r2SCAN+SOC gives a substitutional As impurity at the Sb site in Y5Sb3 (P6_3/mcm, No. 193) (1 in 12) (remark: doubtful: it includes the strain energy of another functional's geometry) a substitution energy E_sub of -0.26 eV.
r²SCAN gives Ca substituting for Ba in Ba2CdWO6 (I4/m) (1 in 6) a substitution energy E_sub of 0.68 eV.
HSE06 gives a substitutional Al impurity at the Ge site in SnPtGe (F-43m, No. 216) (1 in 8) (remark: doubtful) a substitution energy E_sub of -1.14 eV.
HSE06+D3(BJ) predicts that a substitutional Mo impurity at the Pd site in HfPd2Te6 (P-3m1, No. 164) (1 in 8) has a substitution energy E_sub of 1.28 eV.
PBEsol predicts that a substitutional Pt impurity at the Pd site in Pd3Te8 (R-3, No. 148) (1 in 9) has a substitution energy E_sub of -0.01 eV.
PET-OMat-S+D3(BJ) (machine-learned potential) predicts that a substitutional Cl impurity at the S site (site 1 of 2) in ZrS2 (zirconium disulfide) (P6_3mc, No. 186) (1 in 16) has a substitution energy E_sub of -0.64 eV.
HSE06 predicts that a substitutional In impurity at the Ag site in AgCuAu2Sn2 (C2/m, No. 12) (1 in 6) has a substitution energy E_sub of 0.16 eV.
HSE06+D3(BJ) gives a substitutional Cl impurity at the S site (site 6 of 7) in ordered WVS3.5Se0.5 (P3m1, No. 156) (1 in 21) (remark: doubtful: it includes the strain energy of another functional's geometry) a substitution energy E_sub of -0.11 eV.